Calculated properties

KGeO₆I (P312)
functional: PBEsol+D3(BJ)
elastic constant C33: 55.99 GPa
elastic constant C44: 20.06 GPa
Poisson's ratio (Hill average): 0.276
longitudinal speed of sound in a polycrystal: 5.043 km/s
transverse speed of sound in a polycrystal: 2.805 km/s
elastic Debye temperature: 382.9 K

MnFe2Rh (I4/mmm)
functional: r2SCAN meta-GGA
remark: doubtful: it relaxed to a cell whose proportions differ from the given one's by over 8%
elastic constant C33: 205.6 GPa
elastic constant C44: 67.17 GPa
largest spin moment on one atom: 3.640 μB

ZrHf2B6 (P6/mmm)
functional: r2SCAN meta-GGA
elastic constant C33: 462.4 GPa
elastic constant C44: 266.8 GPa
Poisson's ratio (Hill average): 0.131
longitudinal speed of sound in a polycrystal: 7.889 km/s
transverse speed of sound in a polycrystal: 5.141 km/s
elastic Debye temperature: 778.8 K

AgNa₂LiI₄ (I4̄2m)
functional: DFT (PBEsol)
elastic constant C33: 20.30 GPa
elastic constant C44: 1.46 GPa
highest zone-centre vibration of the computed cell: 268.6 cm⁻¹
energy of mixing from LiAg3I4 and LiNa3I4 in the I-42m structure: 7.230 meV/atom
Poisson's ratio (Hill average): 0.436
longitudinal speed of sound in a polycrystal: 2.224 km/s

AgMg₂BaSi (I4mm)
functional: DFT (PBEsol)
elastic constant C33: 73.74 GPa
elastic constant C44: 30.68 GPa
Drude plasma energy (mean over directions): 4.008 eV
Drude plasma energy (in the basal plane): 3.727 eV
Drude plasma energy (along c): 4.518 eV
resistivity times mean free path, ρλ (mean over directions): 18.63 10⁻¹⁶ Ω m²

Ir₂Ti₂Ca (I4/mmm)
functional: DFT (PBEsol)
elastic constant C33: 221.8 GPa
elastic constant C44: 37.91 GPa
Drude plasma energy (mean over directions): 3.333 eV
Drude plasma energy (in the basal plane): 3.139 eV
Drude plasma energy (along c): 3.689 eV
resistivity times mean free path, ρλ (mean over directions): 15.43 10⁻¹⁶ Ω m²

Ag₂RhMg₃ (P4/mmm)
functional: r2SCAN meta-GGA
elastic constant C33: 97.44 GPa
elastic constant C44: 60.74 GPa
Poisson's ratio (Hill average): 0.281
longitudinal speed of sound in a polycrystal: 4.679 km/s
transverse speed of sound in a polycrystal: 2.584 km/s
elastic Debye temperature: 334.4 K

CuIrCa₂C (P4/mmm)
functional: DFT (PBEsol)
elastic constant C33: 449.9 GPa
elastic constant C44: 23.02 GPa
Poisson's ratio (Hill average): 0.272
longitudinal speed of sound in a polycrystal: 4.859 km/s
transverse speed of sound in a polycrystal: 2.719 km/s
elastic Debye temperature: 337.2 K

Ni₃IrSc₂ (R3̄m)
functional: DFT (PBEsol)
elastic constant C33: 307.9 GPa
elastic constant C44: 72.02 GPa
Poisson's ratio (Hill average): 0.320
longitudinal speed of sound in a polycrystal: 5.531 km/s
transverse speed of sound in a polycrystal: 2.844 km/s
elastic Debye temperature: 393.9 K

Y₂TeH₄ (R3̄m)
functional: HSE06 hybrid DFT
elastic constant C33: 173.5 GPa
elastic constant C44: 47.34 GPa
Poisson's ratio (Hill average): 0.203
longitudinal speed of sound in a polycrystal: 5.377 km/s
transverse speed of sound in a polycrystal: 3.282 km/s
elastic Debye temperature: 451.6 K

Zr4Al (I4/m)
functional: HSE06 hybrid DFT
elastic constant C33: 132.1 GPa
elastic constant C44: 59.04 GPa
Poisson's ratio (Hill average): 0.295
longitudinal speed of sound in a polycrystal: 5.068 km/s
transverse speed of sound in a polycrystal: 2.735 km/s
elastic Debye temperature: 325.8 K

Ti₂YN₃ (P3̄m1)
functional: DFT (PBEsol)
elastic constant C33: 459.9 GPa
elastic constant C44: 187.7 GPa
Drude plasma energy (mean over directions): 5.225 eV
Drude plasma energy (in the basal plane): 5.419 eV
Drude plasma energy (along c): 4.814 eV
resistivity times mean free path, ρλ (mean over directions): 11.04 10⁻¹⁶ Ω m²

ZnPd₃Al₂ (P4/mmm)
functional: HSE06 hybrid DFT
elastic constant C33: 208.0 GPa
elastic constant C44: 84.30 GPa
Poisson's ratio (Hill average): 0.333
longitudinal speed of sound in a polycrystal: 5.225 km/s
transverse speed of sound in a polycrystal: 2.614 km/s
elastic Debye temperature: 360.4 K

Zn₂Ag₄Ca (I4/mmm)
functional: DFT (PBEsol)
elastic constant C33: 159.8 GPa
elastic constant C44: 14.27 GPa
Poisson's ratio (Hill average): 0.400
longitudinal speed of sound in a polycrystal: 3.707 km/s
transverse speed of sound in a polycrystal: 1.516 km/s
elastic Debye temperature: 195.5 K

Cu₂AgI₄ (P4̄2m)
functional: DFT (PBEsol)
elastic constant C33: 27.29 GPa
elastic constant C44: 10.31 GPa
Poisson's ratio (Hill average): 0.346
longitudinal speed of sound in a polycrystal: 2.495 km/s
transverse speed of sound in a polycrystal: 1.211 km/s
elastic Debye temperature: 129.3 K

CdAs2 (I4122)
functional: DFT (PBEsol)
elastic constant C33: 91.17 GPa
elastic constant C44: 32.09 GPa
Poisson's ratio (Hill average): 0.304

PtCdH₆ (R3̄)
functional: HSE06 hybrid DFT
elastic constant C33: 78.87 GPa
elastic constant C44: 12.93 GPa
Poisson's ratio (Hill average): 0.268
longitudinal speed of sound in a polycrystal: 2.632 km/s
transverse speed of sound in a polycrystal: 1.483 km/s
elastic Debye temperature: 232.1 K

BiYO₂I₂ (P4mm)
functional: DFT-LDA
elastic constant C33: 31.48 GPa
elastic constant C44: 14.04 GPa
Poisson's ratio (Hill average): 0.237

ZnTiZr (P4/mmm)
functional: HSE06 hybrid DFT
elastic constant C33: 140.8 GPa
elastic constant C44: 111.2 GPa
Poisson's ratio (Hill average): 0.282
longitudinal speed of sound in a polycrystal: 5.491 km/s
transverse speed of sound in a polycrystal: 3.023 km/s
elastic Debye temperature: 380.2 K

PtRh₂V₃ (P4/mmm)
functional: HSE06 hybrid DFT
elastic constant C33: 441.5 GPa
elastic constant C44: 108.5 GPa
Poisson's ratio (Hill average): 0.329
longitudinal speed of sound in a polycrystal: 5.972 km/s
transverse speed of sound in a polycrystal: 3.013 km/s
elastic Debye temperature: 423.4 K

IrTi₂Si₂ (P4/mbm)
functional: DFT (PBEsol)
elastic constant C33: 272.2 GPa
elastic constant C44: 127.0 GPa
Poisson's ratio (Hill average): 0.236
longitudinal speed of sound in a polycrystal: 6.746 km/s
transverse speed of sound in a polycrystal: 3.964 km/s
elastic Debye temperature: 538.0 K

2H-SiC (P63mc), started as wurtzite
functional: DFT (PBEsol)
elastic constant C33: 545.2 GPa
elastic constant C44: 150.0 GPa
energy relative to the P63mc structure: 3.36 meV/atom
Poisson's ratio (Hill average): 0.174
Vickers hardness (empirical estimate): 27.88 GPa
longitudinal speed of sound in a polycrystal: 12.07 km/s
expt.: SiC (phase not stated): Poisson's ratio = 0.17 (single crystal), Knoop hardness = 2600 kgf/mm² (500 g load), longitudinal speed of sound = 12.5 km/s (macroscopically isotropic)

Ga₂Mg₃O₆ (R3m)
functional: DFT (PBEsol)
elastic constant C33: 244.9 GPa
elastic constant C44: 49.15 GPa
Poisson's ratio (Hill average): 0.358
longitudinal speed of sound in a polycrystal: 7.148 km/s
transverse speed of sound in a polycrystal: 3.366 km/s
elastic Debye temperature: 505.2 K

V₂TiC₂ (R3̄m)
functional: DFT (PBEsol)
elastic constant C33: 469.6 GPa
elastic constant C44: 113.6 GPa
Poisson's ratio (Hill average): 0.253
longitudinal speed of sound in a polycrystal: 8.757 km/s
transverse speed of sound in a polycrystal: 5.034 km/s
elastic Debye temperature: 763.8 K